Calculated properties

formula  symmetry  theory  average electron effective mass [m_e]
dichromium pentoxide  Cmcm, orthorhombic  r2SCAN+U+rVV10  11.00
ordered Cs0.5Rb1.5KSb  P3m1, trigonal  r2SCAN+rVV10  0.19
palladium(II) selenide  P42/mbc, tetragonal  r²SCAN  0.29
Li3Cd2RuO6  C2/m, monoclinic  r²SCAN  2.60
AgUI6  P-31m, trigonal  r2SCAN+rVV10  3.70
NaAgHgBr4  Imma  r2SCAN+rVV10  0.27
Nd3MnGaS7  P63  r²SCAN  2.70
NaClO4·2H2O  P-1, triclinic  r2SCAN+rVV10  0.59
KNaMoO4  P21/m, monoclinic  r²SCAN  5.50
Na3Tl2InO6  C2/m, monoclinic  r²SCAN  0.29
Cs4Cd2PbSn  Amm2  r²SCAN  0.56
CsTl2LaF6  R3  r²SCAN  0.66
ordered Pb2AsS3I0.5Cl0.5  Pmn21, orthorhombic  r2SCAN+rVV10  0.97
CsSrZnCl5  C2/c, monoclinic  r2SCAN+rVV10  0.48
CaSF  Cmce, orthorhombic  r²SCAN  0.62
Rb2Si2S5  C2/c, monoclinic  r2SCAN+rVV10  1.20
KSrBiCl6  P-31c, trigonal  r2SCAN+rVV10  4.50
MgNb2O6  Pbcn  r²SCAN  5.80
ordered CdSnSb0.5As1.5  C2, monoclinic  HSE06+SOC  0.02
Rb2VBr2Cl4  I4/mmm  r2SCAN+U+rVV10  2.80
CoSb(PO4)2  P-1, triclinic  r2SCAN+U  1.70
Li3TbDy2S6  C2/m, monoclinic  r²SCAN  0.47
Tl2MnSnSe4  I-42m, tetragonal  r2SCAN+rVV10  0.43
ordered Sr1.5Ca0.5Ge  Ibam, orthorhombic  r²SCAN  0.50
iron telluride  Cmme, orthorhombic  r2SCAN+rVV10  1.40
BaAs2  P21/c, monoclinic  r2SCAN+rVV10  0.44
C16H11N2OP  P-1, triclinic  r2SCAN+rVV10  7.50
CsAgRhF6  P312, trigonal  r²SCAN  41.00
SrCu3Hf4O12  Im-3, cubic  r²SCAN  4.70
HfGeCl6  P-31c, trigonal  r2SCAN+rVV10  14.00
Sr5B4TeO14  P4/mnc  r²SCAN  0.96
Sr2(CN2)I2  C2/m, monoclinic  r2SCAN+rVV10  0.51